DFT results

β-uranium disilicide by r2SCAN -> density 8.83 g/cm³, cohesive energy of the solid 5.35 eV/atom, electronic density of states at the Fermi level N(EF) 0.67 per eV per atom; vs measured: density = 9.25 g/cm³ (β, hexagonal, X-ray density)
Si6IBr2 (C2/m) by r2SCAN+D4 -> density 3.29 g/cm³, energy above the lowest-energy combination of other phases 55 meV per atom
Co3B (tricobalt boride) (Pnma) by r2SCAN -> density 8.43 g/cm³, energy above the lowest-energy combination of other phases 36 meV per atom, cohesive energy of the solid 5.20 eV/atom, electronic density of states at the Fermi level N(EF) 0.78 per eV per atom; vs measured: density = 8.13 g/cm³ (orthorhombic)
Ce2N2Te (I4/mmm) by r2SCAN -> density 7.08 g/cm³, energy above the lowest-energy combination of other phases -149 meV per atom, cohesive energy of the solid 5.75 eV/atom
ScO(HCO2) (Pmm2) by r2SCAN -> density 2.53 g/cm³, energy above the lowest-energy combination of other phases 362 meV per atom, cohesive energy of the solid 5.62 eV/atom
intermetallic CdZn2 (Fd-3m) by r2SCAN -> density 8.13 g/cm³, energy above the lowest-energy combination of other phases 45 meV per atom, electronic density of states at the Fermi level N(EF) 0.26 per eV per atom
ScInSi2Te6 (R3) by r2SCAN+rVV10 -> density 5.24 g/cm³, cohesive energy of the solid 3.69 eV/atom
intermetallic YNi2Ir3 (P6/mmm) by r2SCAN -> density 13.89 g/cm³, energy above the lowest-energy combination of other phases 11 meV per atom, cohesive energy of the solid 6.24 eV/atom, electronic density of states at the Fermi level N(EF) 0.77 per eV per atom
hafnium beryllium silicide Hf2BeSi (Amm2) by r2SCAN -> density 10.08 g/cm³, energy above the lowest-energy combination of other phases 6 meV per atom, cohesive energy of the solid 5.98 eV/atom, electronic density of states at the Fermi level N(EF) 0.48 per eV per atom
terbium manganese silicide TbMn2Si2 (I4/mmm) by r2SCAN -> density 6.47 g/cm³, energy above the lowest-energy combination of other phases -56 meV per atom, electronic density of states at the Fermi level N(EF) 0.62 per eV per atom
YB2C2 (P4/mbm) by r2SCAN+rVV10 -> density 4.41 g/cm³, energy above the lowest-energy combination of other phases -50 meV per atom, cohesive energy of the solid 7.03 eV/atom, electronic density of states at the Fermi level N(EF) 0.18 per eV per atom
InSnTeI (Pmn21) by r2SCAN+rVV10 -> density 5.97 g/cm³, energy above the lowest-energy combination of other phases 25 meV per atom, cohesive energy of the solid 2.91 eV/atom
Bi2HgSe2Cl4 (P2_1/c) by r2SCAN -> density 6.21 g/cm³, energy above the lowest-energy combination of other phases -5 meV per atom, cohesive energy of the solid 2.55 eV/atom
thallium gallium selenide TlGaSe (P-3m1) by r2SCAN -> density 6.98 g/cm³, energy above the lowest-energy combination of other phases 41 meV per atom, cohesive energy of the solid 2.91 eV/atom, electronic density of states at the Fermi level N(EF) 0.19 per eV per atom
LiBaPO4 (lithium barium phosphate) (P31c) by r2SCAN -> density 4.03 g/cm³, energy above the lowest-energy combination of other phases 7 meV per atom, cohesive energy of the solid 5.55 eV/atom
CsHgI2Br (Pmm2) by r2SCAN+rVV10 -> density 5.47 g/cm³, energy above the lowest-energy combination of other phases 37 meV per atom, cohesive energy of the solid 2.18 eV/atom